Computed values

formula; system; functional; remark; result
Ge-Si bond breaking by F⁻(aq) in SiGe modeled as a Ge(GeH3)2(OH)-SiH3 cluster; 1 M etchant, +3 explicit H2O, direct reaction, no adduct formed; PBE0-D3(BJ)/SMD//B3LYP-D4; "this method missed its lab check; the change with temperature is unreliable; ωB97M-V's barriers for Ge and SiGe are far above those from measured etch rates"; log10 of the reaction rate per bond in 1/s from the Eyring equation at 80 °C with 1 M etchant -9.5
aqueous cleavage of the Si-O bond of Si(OH)2-O in the ring Si(OH)2O(SiH2O)4 (a cluster model of SiO2) by OH⁻; 3 additional explicit H₂O, etchant at 1 mol L⁻¹, associative reaction path; LC-ωPBE-D3(BJ)/SMD//B3LYP-D4; "this method missed its lab check; the change with temperature is unreliable"; log10 of the reaction rate per bond in 1/s from the Eyring equation at 80 °C with 1 M etchant 2.9
aqueous-phase scission of the germanium–oxygen bond in GeCl3-OGeH3 (a molecular model for GeO2) by H2O2 (whose oxygen–oxygen bond stays intact); 3 additional explicit H₂O, etchant at 1 mol L⁻¹, associative reaction path; PBE0-D3(BJ)/SMD//B3LYP-D4; "this method missed its lab check; the change with temperature is unreliable"; log10 of the reaction rate per bond in 1/s from the Eyring equation at 80 °C with 1 M etchant 2.3
the aqueous cleavage of the In-O bond of In(OH)2(H2O)-OIn(OH)2(H2O) (a cluster model of In2O3) by acid hydrolysis with H3O⁺; 3 further explicit waters, etchant at 1 mol/L, hydrolysis; r2SCAN-D4/SMD//B3LYP-D4; "this method missed its lab check; the change with temperature is unreliable; the metal has fewer neighbors than in many solids, so may react far more easily than its film; the metal may hold too few waters; ωB97M-V's barriers on metals are below measured ones; forms with a further bridge, which can be much lower, were left out"; "log10 of the reaction rate per bond in 1/s from the Eyring equation at 80 °C with 1 M etchant 5.7; log10 of the reaction rate per bond in 1/s from the Eyring equation at 160 °C with 1 M etchant 6.9"
oxidation of the Si–Si bond in the silicon cluster model SiF3-SiH3 by HO2⁻ in aqueous solution; microsolvated by 3 additional H2O, c(etchant) = 1 mol/L, oxidation in multiple steps; PBE0-D3(BJ)/SMD//B3LYP-D4; "this method missed its lab check; the change with temperature is unreliable"; log10 of the reaction rate per bond in 1/s from the Eyring equation at 80 °C with 1 M etchant 3.3
cleavage of the Ga–P bond by HF in water for the Ga(OH)2(H2O)-PH2 cluster model of GaP; 3 extra explicit H2O, [etchant] = 1 M, incoming ligand coordinates to the metal first; ωB97M-V/C-PCM//B3LYP-D4; "this method missed its lab check; the change with temperature is unreliable; the metal has fewer neighbors than in many solids, so may react far more easily than its film; the metal may hold too few waters; ωB97M-V's barriers on metals are below measured ones"; log10 of the reaction rate per bond in 1/s from the Eyring equation at 80 °C with 1 M etchant 1.4
aqueous cleavage of the Si-Cl bond of Si(SiH3)3-Cl (a cluster model of silicon after a halogen's etch) by water (helped by NH4⁺); 1 M etchant, +3 explicit H2O, direct reaction, no adduct formed; PBE0-D3(BJ)/SMD//B3LYP-D4; "this method missed its lab check; the change with temperature is unreliable"; log10 of the reaction rate per bond in 1/s from the Eyring equation at 80 °C with 1 M etchant 4.4
aqueous cleavage of the Zn-O bond of Zn(OH)(H2O)2-OZn(OH)(H2O)2 (a cluster model of an oxide of In, Ga, Zn or Sn, such as IGZO or ITO) by Cl⁻; 3 extra explicit H2O, [etchant] = 1 M, incoming ligand coordinates to the metal first; PBE0-D3(BJ)/SMD//B3LYP-D4; "this method missed its lab check; the change with temperature is unreliable; the metal has fewer neighbors than in many solids, so may react far more easily than its film; the metal may hold too few waters; ωB97M-V's barriers on metals are below measured ones; forms with a further bridge, which can be much lower, were left out"; log10 of the reaction rate per bond in 1/s from the Eyring equation at 80 °C with 1 M etchant 6.5
HF-induced Si–Si bond scission in the silicon model cluster SiHF2–SiH3 in the aqueous phase; 3 additional explicit H₂O, etchant at 1 mol L⁻¹, associative reaction path; ωB97M-V/C-PCM//B3LYP-D4; "this method missed its lab check; the change with temperature is unreliable"; log10 of the reaction rate per bond in 1/s from the Eyring equation at 80 °C with 1 M etchant -1.4
the aqueous cleavage of the Si-C bond of Si(OH)2-CH2 in the ring Si(OH)2CH2(SiH2CH2)2 (a cluster model of SiC or SiCO) by F⁻; 3 further explicit waters, etchant at 1 mol/L, associative path; PBE0-D3(BJ)/SMD//B3LYP-D4; "this method missed its lab check; the change with temperature is unreliable"; log10 of the reaction rate per bond in 1/s from the Eyring equation at 80 °C with 1 M etchant -10.6
aqueous cleavage of the Si-H bond of Si(SiH3)(CH3)(OH)-H (a cluster model of silicon with carbon) by F⁻; 3 additional explicit H₂O, etchant at 1 mol L⁻¹, associative reaction path; r2SCAN-D4/SMD//B3LYP-D4; "this method missed its lab check; the change with temperature is unreliable"; log10 of the reaction rate per bond in 1/s from the Eyring equation at 80 °C with 1 M etchant 0.7
wet-etch step in which aqueous HF2⁻ breaks the Ge-Si bond of the SiGe cluster model GeH3-SiH3; 1 M etchant, +3 explicit H2O, direct reaction, no adduct formed; ωB97M-V/C-PCM//B3LYP-D4; "this method missed its lab check; the change with temperature is unreliable; ωB97M-V's barriers for Ge and SiGe are far above those from measured etch rates"; log10 of the reaction rate per bond in 1/s from the Eyring equation at 80 °C with 1 M etchant -13.0
Si–N bond cleavage by F⁻ in the silicon nitride cluster model Si(NH2)2F-NHSiH3 in aqueous solution; no further explicit waters, etchant at 1 mol/L, associative path; ωB97M-V/C-PCM//B3LYP-D4; "this method missed its lab check; the change with temperature is unreliable; with so few waters the separated reactants lie too high, so the etchant seems too reactive; ωB97M-V's Si-N barriers are far below those from measured etch rates"; log10 of the reaction rate per bond in 1/s from the Eyring equation at 80 °C with 1 M etchant -5.6
the aqueous cleavage of the Si-N bond of Si(OH)2-NH in the ring Si(OH)2NH(SiH2NH) (a cluster model of silicon nitride) by HF2⁻; 3 further explicit waters, etchant at 1 mol/L, associative path; LC-ωPBE-D3(BJ)/SMD//B3LYP-D4; "this method missed its lab check; the change with temperature is unreliable; ωB97M-V's Si-N barriers are far below those from measured etch rates"; log10 of the reaction rate per bond in 1/s from the Eyring equation at 80 °C with 1 M etchant 4.7
the aqueous cleavage of the Si-H bond of Si-H at a corner of a ten-atom cage cut from silicon and capped with H, as on a (111) face (a cluster model of silicon) by HF; 3 further explicit waters, etchant at 1 mol/L, direct path with no adduct; PBE0-D3(BJ)/SMD//B3LYP-D4; "this method missed its lab check; the change with temperature is unreliable"; log10 of the reaction rate per bond in 1/s from the Eyring equation at 80 °C with 1 M etchant -6.1
the aqueous cleavage of the Si-O bond of Si(OH)3-OSiH3 (a cluster model of SiO2) by water; 2 further explicit waters, in pure water, associative path; DLPNO-CCSD(T)/CBS//B3LYP-D4 plus ωB97M-V/SMD solvation; "this method missed its lab check; the change with temperature is unreliable"; "log10 k (Eyring, per bond, k in s⁻¹, 80 °C, pure water) -4.7; log10 k (Eyring, per bond, k in s⁻¹, 160 °C, pure water) -3.4"